Computed values

Calculations on Cu2SeBr2 in Pmmm, No. 47 with r2SCAN+D3(BJ) yield an average DOS within approximately ±0.2 eV of the Fermi level of 0.778 states/eV per atom.